Calculated properties

r2SCAN gives Bi at the W position (Bi(W)) in NbWCN (Pmm2) (dopant: Bi, 25%) a density of states within about 0.4 eV of the Fermi level of 0.230 states/eV per atom.
RPBE predicts that elpasolite Rb₂KVF₆ (remark: doubtful) has a density of states within about 0.4 eV of the Fermi level of 0.384 states/eV per atom and a spin polarisation near the Fermi level of 100 %.